Crystal, Space group, Theory, Remark, Energy relative to the composition-weighted average of PtNiCu2 and PtNiRu2 in their P4/mmm forms [meV atom⁻¹]
RuCuNiPt, No. 47, WC, doubtful: it includes the strain energy of another functional's geometry, 134.2